DFT results

compound, space group, method, net magnetization [μB/atom]
Zr4P3Te2, R3m, r2SCAN+rVV10, 0.00
CdIBr, Pmmn, r2SCAN+rVV10, 0.00
KGaSe2, I4/mcm, r2SCAN+rVV10, 0.00
NiSi5P4, I-4, r2SCAN+rVV10, 0.00
NaPb2SbS4, Fmm2, r2SCAN+rVV10, 0.00
K2CuBr3, Pnma, r2SCAN+rVV10, 0.00
AgAsSe, R-3m, r2SCAN+rVV10, 0.00
TiMoSi, P-62m, DFT (r2SCAN), 0.00
NbAsBr, C2/m, r2SCAN+D4, 0.00
Pd2In3, P-3m1, DFT (r2SCAN), 0.00
Hf2Rh, I4/mcm, r2SCAN+rVV10, 0.00
MgPtCd2, Fm-3m, DFT (r2SCAN), 0.00